Simulation summary

BaAl2HfO6 (#123) by PBEsol → formation energy per atom -2.96 eV per atom
W3NbGeSi7 (#107) by PBEsol → formation energy per atom -0.42 eV per atom
MgLu2O4 (#139) by r2SCAN → formation energy per atom -3.35 eV per atom
CoAuCu2Zn4 (#47) by SevenNet-l3i5 (machine-learned potential) → formation energy per atom -0.10 eV per atom